First-principles data

Formula & Symmetry & System & Theory & Remark & Slope of the migration barrier with tensile biaxial strain in the (001) plane [meV/%] & Slope of the migration barrier with tensile strain under uniaxial stress along [100] (minimum over orientations) [meV/%] & Slope of the migration barrier with tensile strain under uniaxial stress along [100] (maximum over orientations) [meV/%] \\
\hline
α-quartz GeO2 & P3121 & Fe migration by the interstitial mechanism, path: the lowest for long-range travel along one line, charge +2 & HSE06 & a rival form or path lies close; the supercell may bias an open shell's anisotropy; not checked against measurements & -51 & -37 & 12 \\